Formula & Symmetry & Case & Theory & Remark & Result \\
\hline
In$_{2}$ZnSiO$_{4}$ & C2/m, no. 12 & (001) in-plane biaxial strain of +4.5% & DFT-LDA & - & density of states within about 0.2 eV of the Fermi level 0.054 states/eV per atom \\
ordered Mg$_{0.5}$Cd$_{0.25}$Zn$_{0.25}$Se & Cm, no. 8 & - & PET-MAD-S 1.6 (machine-learned potential) & - & volume 25.9 Å³ per atom \\
NbCuAl & Imma & - & DFT-LDA & - & density of states within about 0.2 eV of the Fermi level 0.530 states/eV per atom \\
lanthanum iron aluminum oxide La$_{3}$FeAl$_{2}$O$_{9}$ & Cmmm, no. 65 & -0.8% [010] uniaxial strain & DFT (PBEsol) & doubtful & volume 10.7 Å³ per atom \\
titanium cobalt iridium silicide TiCo$_{2}$IrSi$_{5}$ & P3m1, no. 156 & (0001) in-plane biaxial strain of +1% & DFT-LDA & - & density of states within about 0.2 eV of the Fermi level 0.542 states/eV per atom \\
Fe$_{2}$Co intermetallic & P$\bar{3}$m1, no. 164 & (0001) in-plane biaxial strain of -1.2% & HSE12s & - & theoretical band gap 0.00 eV \\
InSH & Pm, no. 6 & +1% [001] uniaxial strain & HSE06+D3 & - & lattice constant a 3.868 Å; lattice constant b 10.48 Å; lattice constant c 3.908 Å; density 3.591 g/cm³; mean distance to the nearest neighbour 1.925 Å; shortest distance from S to its first shell of neighbours 2.515 Å \\
2H-tungsten(IV) selenide & - & [1$\bar{1}$00], [11$\bar{2}$0] shear strain component = +1.12% & DD-RSH-CAM & - & median energy of the optical transitions 4.819 eV \\
MoNi$_{2}$Cu intermetallic & P4/mmm, no. 123 & - & PET-OMat-S (machine-learned potential) & - & volume 12.2 Å³ per atom \\
ordered CsAl$_{0.5}$Ga$_{0.5}$C$_{2}$O$_{6}$ & P$\bar{1}$, no. 2 & under uniaxial strain of +2% in the [100] direction, other dimensions fixed & DFT-LDA & - & theoretical band gap 3.95 eV \\
V$_{10}$Si$_{6}$C & P$\bar{3}$1m, no. 162 & - & r2SCAN meta-GGA & - & density 5.466 g/cm³; mean distance to the nearest neighbour 2.281 Å; lattice constant a 7.103 Å; lattice constant c 4.798 Å; mean distance from the V site to its first shell of neighbours 2.394 Å \\
tungsten digermanide (WGe$_{2}$) & I4/mmm, no. 139 & (110) in-plane biaxial strain of -2.4% & MS-PBEl & - & density of states within about 0.2 eV of the Fermi level 0.206 states/eV per atom; mean Fermi velocity 4.571 10⁵ m/s \\
Os$_{2}$Ir intermetallic & C2/m, no. 12 & - & r2SCAN meta-GGA & - & formation energy 0.06 eV per atom \\
MnFe5PtCo & Amm2 & at 2.5 GPa & r2SCAN meta-GGA & - & net magnetic moment 2.40 μB per atom \\
FeSbSe & P2$_{1}$/c, no. 14 & - & r2SCAN meta-GGA & - & shortest distance from Fe to its first shell of neighbours 2.320 Å; longest distance from Fe to its first shell of neighbours 2.810 Å \\
TaIr$_{2}$Al$_{5}$ intermetallic & I4/mmm, no. 139 & using the TaCo$_{2}$Al$_{5}$ cell parameters & r2SCAN meta-GGA & - & density of states within about 0.2 eV of the Fermi level 0.124 states/eV per atom; shear modulus (Hill average) 147.8 GPa; Young's modulus (Hill average) 372.2 GPa; elastic constant C11 442.2 GPa; elastic constant C12 185.6 GPa; elastic constant C13 177.3 GPa \\
Cr$_{5}$PtPdNi$_{3}$ intermetallic & Amm2, no. 38 & - & PET-OMat-S (machine-learned potential) & - & shear modulus (Hill average) 105.1 GPa; Young's modulus (Hill average) 271.7 GPa; Poisson's ratio (Hill average) 0.292; longitudinal speed of sound in a polycrystal 5.923 km/s; transverse speed of sound in a polycrystal 3.208 km/s; elastic Debye temperature 465.6 K \\
NiAs-type baria & - & -2.4% biaxial (11$\bar{2}$0) strain at constant perpendicular cell length & CHGNet 0.3.0+D3(BJ) (machine-learned potential) & - & energy relative to the unstrained cell 12.79 meV/atom; mean in-plane stress, positive in tension -4.229 GPa \\
SrCu$_{4}$Sn$_{2}$ intermetallic & I4/mcm, no. 140 & (001) in-plane biaxial strain of -1.2% & DFT (PBEsol) & - & theoretical band gap 0.00 eV \\
Li$_{2}$GeBr$_{4}$ & I4/mmm, no. 139 & - & PET-MAD-S 1.6 (machine-learned potential) & without LO-TO splitting & highest zone-center phonon frequency 386 cm⁻¹ \\
rubidium potassium silver antimonide Rb$_{2}$KAg$_{3}$Sb$_{2}$ & R$\bar{3}$m, no. 166 & (10$\bar{1}$0) in-plane biaxial strain of -1% & PET-OMat-S (machine-learned potential) & - & energy relative to the unstrained cell 0.438 meV/atom; mean in-plane stress, positive in tension -0.205 GPa \\
calcium gold arsenide CaAuAs & P$\bar{6}$m2, no. 187 & - & HSE12 & - & density of states within about 0.2 eV of the Fermi level 0.151 states/eV per atom; mean Fermi velocity 6.192 10⁵ m/s \\
Fe2As2N3Br3 & P1 & - & GW (G0W0@r²SCAN) & - & theoretical band gap 1.14 eV \\
KHgPS$_{4}$ & I$\bar{4}$, no. 82 & - & PET-MAD-S 1.6+D3(BJ) (machine-learned potential) & doubtful: it relaxed to a cell whose proportions differ from the given one's by over 8% & formation energy -0.63 eV per atom \\